According to DFT-PBEsol, ordered Mg$_{0.5}$Zn$_{0.5}$O [R3m] ((0001) biaxial strain, ε = +0.8%) has a cell length a of 3.260 Å, a lattice constant c of 15.61 Å, a crystal density of 4.218 g/cm³, an avg. NN distance r$_{NN}$ of 1.976 Å, a minimum first-shell distance around O of 1.974 Å and a largest O–ligand distance in the first coordination shell of 1.993 Å.